DFT results

Task: estimate the HSE result for Ni2NbBO6 (Pnma).
Answer: sizes of the largest moments within atomic spheres (Ni) 1.71 μB

Q: What does r²SCAN give for Y6PtO12 (R-3)?
A: The sizes of spin moments (with spin-orbit coupling, Pt) is 0.38 μB and the net spin moment (with spin-orbit coupling) is 1.30 μB per formula unit.

Task: estimate the r²SCAN+rVV10 result for Ga2SnCl8 (C2/m).
Answer: mean Bader basin volume (Ga) 10.9 Å³, mean Bader basin volume (Sn) 22.9 Å³ and mean Bader basin volume (Cl) 32.0 Å³

Task: estimate the r²SCAN+rVV10 result for RbK2Ag3Bi2 (R-3m).
Answer: quadrupole coupling size (K) 2.68 MHz, highest NQR line (K) 1.34 MHz, field gradient Vzz (Ag) -16.4 ×10²¹ V/m², field gradient's asymmetry (Ag) 0.21, field gradient Vzz (Bi) 23.4 ×10²¹ V/m² and field gradient's asymmetry (Bi) 0.00